Simulation summary

At the BEEF-vdW level, Rh3Co13 (space group Cmm2) (remark: doubtful: it includes the strain energy of another functional's geometry) shows a formation energy of 0.05 eV per atom.
According to hybrid DFT (HSE06), GeTiO3 (space group P4mm, #99) (16 GPa) has a volume of 10.9 Å³ per atom.
According to DFT (r2SCAN), WMoIrCu (space group Pmm2, #25) has a volume of 14.4 Å³ per atom.
At the DFT (PBEsol) level, MgHfRh4Zn2 (space group P4/mmm, #123) (P4/mmm atomic arrangement with 33% mixed pairs) shows a calculated band gap of 0.00 eV.
According to hybrid DFT (HSE06), Ni2RuAl4 (space group R3m, #160) has a calculated band gap of 0.00 eV.
At the PET-OMAD-S (machine-learned potential) level, TaCu2Al5 (space group I4/mmm, #139) (6 GPa) shows a shear modulus (Hill average) of 63.43 GPa, a Young's modulus (Hill average) of 166.5 GPa, an elastic constant C11 of 234.1 GPa, an elastic constant C12 of 87.33 GPa, an elastic constant C13 of 130.1 GPa and an elastic constant C33 of 169.4 GPa.
According to DFT (r2SCAN), W2CoPtNi2 (space group P4mm, #99) has a formation energy of 0.05 eV per atom.
At the hybrid DFT (HSE06) level, L12 VRh3 (+0.8% equibiaxial strain in (111)) shows a density of states within about 0.2 eV of the Fermi level of 0.372 states/eV per atom and a mean Fermi velocity of 7.291 10⁵ m/s.
At the HSE06+D3 level, SrPtCl6 (space group R-3m, #166) (remark: doubtful: it relaxed to a cell whose proportions differ from the given one's by over 8%) shows a volume of 28.1 Å³ per atom.
At the PBEsol+SOC level, NiCu (space group Pm-3m, #221) shows a net magnetic moment of 0.09 μB per atom.
According to DFT (r2SCAN), AgFeBr2I2 (space group C2, #5) has a net magnetic moment of 0.00 μB per atom.
According to MACE-MPA-0 (machine-learned potential), Ta12FeOs3 (space group I4/mmm, #139) has an elastic constant C44 of 94.95 GPa, a Poisson's ratio (Hill average) of 0.358, a longitudinal speed of sound in a polycrystal of 4.910 km/s, a transverse speed of sound in a polycrystal of 2.309 km/s and an elastic Debye temperature of 300.8 K.